Simulation summary

[rev-vdW-DF2//r2SCAN+rVV10] low-cristobalite SiO2(101) carrying 4.9 single (Q³) SiOH groups per 100 Å², reaction O-Ti(OMe)3* + H2O → O-Ti(OH)(OMe)2* + MeOH (co-reactant's ligand exchange; following O-H* + Ti(OMe)4 → O-Ti(OMe)3* + MeOH; the grafted Ti is bonded to one O and one OH of the surface), 1.63 nm² cell (remark: not checked against measurements): initial-state adsorption energy ΔE_ads (negative if energetically favourable) = -0.72 eV, reaction energy with reactants and products at infinite separation = 0.13 eV, energy of the separated products relative to the separated reactants for the best site identified = 0.14 eV, reaction energy from isolated reactants to adsorbed products (before desorption) = -0.57 eV, ΔE_des (gaseous product) = 0.71 eV
[rev-vdW-DF2//r2SCAN+rVV10] monoclinic HfO2(-111) ALD starting surface with 2.3 terminal hydroxyls and 2.3 bridging hydroxyls (OH) per nm², reaction O-H* + Ni(iPr-amd)2 → O-Ni(iPr-amd)* + HiPr-amd (first ligand exchange; iPr-amd = N,N'-diisopropylacetamidinato), 1.31 nm² cell (remark: not checked against measurements; crowded by its periodic images): binding energy before reaction (negative if bound) = -1.32 eV
[r2SCAN+rVV10] otherwise H-covered Ge(001)-2×1, reaction SiF4(g) → SiF3* + F* (dissociative adsorption) at the two atoms of one dimer (bare Ge and bare Ge), 2.56 nm² cell (remark: not checked against measurements): binding energy before reaction (negative if bound) = -0.30 eV, overall reaction energy, from the separated reactants to the product = -0.64 eV
[RPBE//r2SCAN+rVV10] β-Si3N4(0001) with 6.0 NH2 and 6.0 NH per nm², reaction N-H* + Mg(EtCp)2 → N-Mg(EtCp)* + EtCpH (first ligand exchange), 1.50 nm² cell (remark: not checked against measurements; a ligand has slipped in that state): initial-state adsorption energy ΔE_ads (negative if energetically favourable) = 0.70 eV